amorphous indium gallium zinc oxide with an atomic ratio of In:Ga:Zn = 10:1:1, In atom (bonded to 6 O; 3.67 Å from the defect) at interstitial H (charge -1; as H on metal; nearest metals In at 1.8 Å, In at 2.1 Å, In at 2.8 Å, In at 2.8 Å and In at 2.8 Å) by LAK on r2SCAN geometries (remark: such values missed their lab check, which had only other elements; a learned potential made the glass; usually not the lowest form at this charge; the sign means little, as η is near 1) → nuclear quadrupole interaction constant C_Q(¹¹⁵In) -177 MHz
alpha-quartz SiO2, pair made of a C-for-Si substitution and a F-for-O substitution, q = 0, S = 1/2, approximately C1 symmetry by r2SCAN on HSE06 geometries → spin population summed over all C atoms 0.67 electrons, spin population summed over all F atoms 0.00 electrons, spin population summed over all O atoms 0.30 electrons, spin population summed over all Si atoms 0.02 electrons
AlB2-type TiB2, geometry optimized at the r²SCAN level by LAK → Sharvin conductance per unit area through the (0001) plane 0.301 ×10¹⁵ S/m², Sharvin conductance per unit area through the (10-10) plane 0.359 ×10¹⁵ S/m², Sharvin conductance per unit area through the (11-20) plane 0.361 ×10¹⁵ S/m², Sharvin conductance per unit area through the (10-11) plane 0.341 ×10¹⁵ S/m²
the gas-phase dissociative electron attachment e⁻ + B(NHMe)3 → B(NHMe)2⁻ + NHMe by ωB97M-V//ωB97X-D3(BJ) (remark: not checked against measurements) → 0 K thermochemical limit for the reaction 4.97 eV